Simulation summary

Calculations on Sc3Co2Zn [P4/mmm] with GGA-PBEsol (remark: not the ground state; doubtful) yield a bulk modulus B of 109 GPa.

With r²SCAN, we obtain for Cu3VSSe3 [R3m] a bulk modulus B of 42 GPa.

Calculations on Ba2ReNiO6 [Fm-3m] with GGA-PBEsol yield a bulk modulus B of 132 GPa.

Calculations on ScCu2Zn [P4/mmm] with HSE yield a bulk modulus B of 95 GPa.

Calculations on LiTaIrAl [F-43m] with GGA-PBEsol yield a bulk modulus B of 190 GPa.

Calculations on Y5O [R-3m] with GGA-PBEsol yield a bulk modulus B of 56 GPa.

With MACE-MPA-0 (machine-learned potential), we obtain for Nb4MnCrB4 [P4/m] a bulk modulus B of 293 GPa.

Calculations on SrMg5Se6 [C2/m] with PET-OMat-S (machine-learned potential) yield a bulk modulus B of 54 GPa.

With PET-MAD-S 1.6 (machine-learned potential), we obtain for Li2PbF6 [P321] a bulk modulus B of 43 GPa.

Calculations on Mn3Fe2Ni2 [Imm2] with MACE-MPA-0 (machine-learned potential) yield a bulk modulus B of 110 GPa.

Calculations on Al5PtNi2 [I4/mmm] with PET-OMat-S (machine-learned potential) yield a bulk modulus B of 143 GPa.

Calculations on Ag2CdSiSSe3 [Cm] with GGA-PBEsol yield a bulk modulus B of 59 GPa.

With PET-OMat-S (machine-learned potential), we obtain for Co5Cu [P-6m2] a bulk modulus B of 168 GPa.

Calculations on ScGaAlN3 [P3m1] with MACE-MPA-0+D3(BJ) (machine-learned potential) yield a bulk modulus B of 237 GPa.

With MACE-MPA-0 (machine-learned potential), we obtain for AgMnTe2 [Cm] (remark: doubtful) a bulk modulus B of 42 GPa.

Calculations on Ni2S3 [R-3] with GGA-PBEsol yield a bulk modulus B of 91 GPa.